First-principles data

Ga2SnSe3 (P3m1, no. 156) was studied in r²SCAN+rVV10, where its volume equals 27.0 Å³ per atom. RbTlO2 (I-42d, no. 122) was studied in r2SCAN, where its E_f equals -1.08 eV per atom. NaGeB6 (Cmce, no. 64) was studied in r2SCAN, where its compression modulus equals 149 GPa. Within r²SCAN+U, Ca2AgNi2V2O8(AsO4) (Ibca, no. 73) (remark: the magnetic order is undecided) is found to have a net spin moment of 0.00 μ_B/atom. A (10-1)-oriented surface of NaAlSi8(CN2)6N8 (P2, no. 3) was studied in r2SCAN (remark: may be polar), where its surface energy σ equals 1.37 J/m². CrNiSb2 (P-3m1, no. 164) was studied in r2SCAN, where its fully quasi-harmonic mean linear thermal expansivity at room temperature computed with r2SCAN equals 13.8 10⁻⁶/K, its r²SCAN fraction of the positive part of CTE(300 K) compensated by modes with γi < 0 equals 0.00 % and its mean linear CTE mismatch with 21 × 10⁻⁶/K at room temperature (r2SCAN) equals 8.2 10⁻⁶/K. ScSbS3 (Pnma) was studied in r²SCAN+rVV10, where its shear modulus equals 16 GPa and its modulus of elasticity in tension equals 36 GPa. phenakite-type Be2GeO4 (temperature: 300) was studied in r2SCAN, where its κph ∥ c (300 K, BTE, r2SCAN) equals 42.88 W/m·K and its κ_lat/α_linear (r2SCAN, 300 K) equals 11.02 MW/m.